Crystal & Space group & System & Method & Remark & Energy of the lowest plasmon for the best-conducting or the mean polarisation [eV] \\
\hline
Ti3Mo2 & I4/mmm & - & r2SCAN+rVV10, for the best-conducting or the mean polarisation & above a zero of ε1 at 1.60 eV that is too damped to count & 10.85 \\
AgCuSnTe3 & P2_1/m & - & r2SCAN+rVV10, for the best-conducting or the mean polarisation & above a zero of ε1 at 2.07 eV that is too damped to count & 15.27 \\
hexagonal Mn3Ga & - & - & r2SCAN, for the best-conducting or the mean polarisation & above a zero of ε1 at 0.32 eV that is too damped to count & 14.82 \\
α-LuAlB4 & - & - & r2SCAN, for the best-conducting or the mean polarisation & above a zero of ε1 at 3.89 eV that is too damped to count & 19.78 \\
Y5Se7 & C2/m & - & r2SCAN+rVV10, for the best-conducting or the mean polarisation & - & 1.08 \\
LuFeC2 & Amm2 & - & r2SCAN, for the best-conducting or the mean polarisation & above a zero of ε1 at 1.13 eV that is too damped to count & 17.97 \\
spinel CuCr2Te4 & - & - & r2SCAN, for the best-conducting or the mean polarisation & above a zero of ε1 at 0.45 eV that is too damped to count & 16.97 \\
K2SnSb & Pbcm & wavelength: 633, thickness: 10 & r2SCAN, for the best-conducting or the mean polarisation & - & 1.39 \\
Ru3Ge7 & Im-3m & - & r2SCAN, for the best-conducting or the mean polarisation & above a zero of ε1 at 1.63 eV that is too damped to count & 19.65 \\
Ba10Ge7O3 & P-6m2 & - & r2SCAN+rVV10, for the best-conducting or the mean polarisation & above a zero of ε1 at 0.59 eV that is too damped to count & 9.04 \\
SrLaTe2 & R-3m & wavelength: 1064, thickness: 10 & PBEsol, for the best-conducting or the mean polarisation & - & 1.22 \\
MgTaN2 & I4_1/amd & - & r2SCAN, for the best-conducting or the mean polarisation & - & 2.40 \\
Hf3Si & P42/n & - & r2SCAN, for the best-conducting or the mean polarisation & above a zero of ε1 at 1.12 eV that is too damped to count & 18.04 \\
Ta6Nb3Te2S3 & P21/m & - & r2SCAN+rVV10, for the best-conducting or the mean polarisation & above a zero of ε1 at 0.68 eV that is too damped to count & 21.42 \\
L12 TiZn3 & Pm-3m & - & r2SCAN, for the best-conducting or the mean polarisation & above a zero of ε1 at 0.48 eV that is too damped to count & 14.42 \\
Cu5Si2 & Cmcm & - & r2SCAN, for the best-conducting or the mean polarisation & - & 17.32 \\
Zr6Sn2O & P4/mnc & - & r2SCAN, for the best-conducting or the mean polarisation & above a zero of ε1 at 0.44 eV that is too damped to count & 16.04 \\
Sc5Si6 & Cmmm & - & r2SCAN, for the best-conducting or the mean polarisation & above a zero of ε1 at 1.32 eV that is too damped to count & 16.58 \\
La3SiN & Pnma & - & r2SCAN+rVV10, for the best-conducting or the mean polarisation & above a zero of ε1 at 1.11 eV that is too damped to count & 11.94 \\
Ag2TeS2 & C2/m & - & r2SCAN+rVV10, for the best-conducting or the mean polarisation & above a zero of ε1 at 0.68 eV that is too damped to count & 14.16 \\
Sr2NbO4 & I4/mmm & - & r2SCAN+rVV10, for the best-conducting or the mean polarisation & - & 1.73 \\
TaRhP & Pnma & - & r2SCAN, for the best-conducting or the mean polarisation & above a zero of ε1 at 0.80 eV that is too damped to count & 23.09 \\
Hf3Ge & P4_2/n & - & r2SCAN, for the best-conducting or the mean polarisation & above a zero of ε1 at 1.13 eV that is too damped to count & 18.51 \\
Ga3Te4 & P-43m & - & r2SCAN+rVV10, for the best-conducting or the mean polarisation & - & 1.02 \\